Q: What does SevenNet-0 (machine-learned potential) give for substitutional Au on the Ti site (Au(Ti)) in Ti2C (I41/amd) (1/16 substitution)?
A: The substitutional energy is 2.3 eV.

Q: What does MS2 give for substitutional Nb on the Al site (Nb(Al)) in A15 Mo3Al (Pm-3n) (dopant: Nb, 25%) (remark: doubtful: differences from other cells or methods may come from unequal k-meshes, smearings or other settings)?
A: The DOS near E_F (about ±0.4 eV) is 0.547 states/eV per atom.